hydroxylated m-HfO2(001) at a bridging OH coverage of 7.6 nm⁻², Hf atom (in C7H12HfNO; bonded to O, N and 5 C, and to 3 O of the surface) of the adsorbed product of the step O-Hf(C5H5)(NMe2)2* + H2O → O-Hf(C5H5)(NMe2)(OH)* + HNMe2 (earlier: HfCp(NMe2)3 binds at O-H and loses NMe2 as HNMe2), areal coverage of 0.95 per square nanometer; r²SCAN ΔSCF on r²SCAN+rVV10 geometries (remark: its lab check passed, but had no case like this; the product may have lower forms; less sure for a transition metal in a compound); core-level Hf 4f7/2 binding-energy shift (relative to the substrate's own line): 0.16 eV; initial-state part of the Hf 4f7/2 shift (relative to the substrate's own line): 0.24 eV; final-state (screening) part of the Hf 4f7/2 shift (relative to the substrate's own line): -0.08 eV
[Hf(C4H2O4)(OH)2(H2O)5]⁰(aq), dodecahedral, singlet, ligand bound by 1 carboxyl O; ligand, in any protonation state: maleate; ωB97M-V/SMD//B3LYP-D4 with no outer waters; intrinsic atomic orbital charge on Hf: 1.71 e; intrinsic atomic orbital charge on the maleate ligand: -1.36 e; mean intrinsic atomic orbital charge per water ligand: 0.13 e; mean intrinsic atomic orbital charge per hydroxide ligand: -0.50 e; intrinsic atomic orbital charge on the most positive H: 0.432 e
aluminum arsenide (AlAs) [F-43m, #216], uniaxial strain εzz, z ⊥ (110), εxx = εyy = εxy = 0; DFT (r2SCAN); distance between the Al-As neighbours that the load stretches most (at 0% tensile strain): 2.457 Å; distance between the Al-As neighbours that the load stretches most (at 1.2% tensile strain): 2.472 Å; distance between the Al-As neighbours that the load stretches most (at 3% tensile strain): 2.494 Å; distance between the Al-As neighbours that the load stretches most (at 6% tensile strain): 2.535 Å; distance between the Al-As neighbours that the load stretches most (at 9% tensile strain): 2.578 Å; distance between the Al-As neighbours that the load stretches most (at 12% tensile strain): 2.625 Å
amorphous Ga-Zn oxide (Ga:Zn = 2:1), Zn atom (bonded to 3 O; to 4 O without the defect; 2.42 Å from the defect) at interstitial H (charge -1; as a hydroxyl; nearest metals Ga at 2.3 Å, Zn at 2.4 Å, Ga at 2.5 Å, Ga at 2.5 Å and Zn at 2.7 Å); HSE06 on r²SCAN geometries (remark: such values missed their lab check; a learned potential made the glass; metals trap two of the electrons; includes a lasting rearrangement of the glass); quadrupole coupling C_Q of ⁶⁷Zn: -21.7 MHz